* Al4As3PO16 (I-4), -1.5% uniaxial strain along [001]: HSE06@PBE theoretical E_gap 6.33 eV